Calculated properties

- InGaZnO$_4$ in the amorphous state, O atom (bonded to 1 In, 1 Ga and 2 Zn; 2.88 Å from the defect) at an O vacancy holding one H (charge +1; as H on metal; the missing O was bonded to 1 In, 2 Ga and 1 Zn; nearest metals Ga at 1.9 Å, Zn at 2.1 Å, In at 2.3 Å, Ga at 2.5 Å and Ga at 2.9 Å): LAK on r²SCAN geometries (remark: such values missed their lab check; a learned potential made the glass) ¹⁷O quadrupole coupling constant (C_Q) 2.59 MHz